Compound & Space group & Method & Result \\
\hline
tetragonal BaNi₂AsP & I4mm & r2SCAN & C11 150 GPa; C12 16.9 GPa; C13 62.3 GPa; C33 98.6 GPa; C44 42.4 GPa; C66 23.6 GPa \\
MgPaUO6 & P-31c & r2SCAN & electron occupation of the 5f subshell per uranium atom 2.6; occupied U 5f band center relative to the valence band maximum -2.09 eV; electron occupation of the 2p subshell per oxygen atom 4.7; occupied O 2p band center relative to the valence band maximum -3.74 eV \\
Cs6SnCl8 & R-3 & r²SCAN+rVV10 shifted to the HSE06 gap & direct absorption edge (α = 1 μm⁻¹) 4.73 eV; theoretical absorption onset relative to the band gap 0.00 eV; direct absorption edge (α = 10 μm⁻¹) 4.79 eV; α_dir(589 nm) 0.00 per μm; maximum theoretical PV efficiency for a 0.5-micrometer-thick absorber (direct absorption only) 0.0 % \\
monoclinic CaMg₂Ga₄ & C2/c & r2SCAN & Re(ε) at 633 nm -2.1; absorptive part ε_2 of the complex permittivity for 633 nm light 23 \\
tetragonal Mg₂Pt₄CuSi₃ & P-4m2 & r2SCAN & lightness in the CIE L*a*b* color space 83; color coordinate a* -2; CIELAB b* (+ yellow, − blue) 10; chroma C* 10 \\
monoclinic C₆H₁₄AgClN₂O₄ & P2₁/m & r²SCAN+rVV10 shifted to the HSE06 gap & direct absorption edge (α = 1 μm⁻¹) 6.29 eV; theoretical absorption onset relative to the band gap 0.26 eV; direct absorption edge (α = 10 μm⁻¹) 7.26 eV; α_dir(589 nm) 0.00 per μm; maximum theoretical PV efficiency for a 0.5-micrometer-thick absorber (direct absorption only) 0.0 % \\
CrRe2O8 & C2/m & r2SCAN & Weiss constant θ -192 K \\
orthorhombic MgTaPt₂ & Pmm2 & r2SCAN & Fermi-level density of states 0.55 per eV per atom \\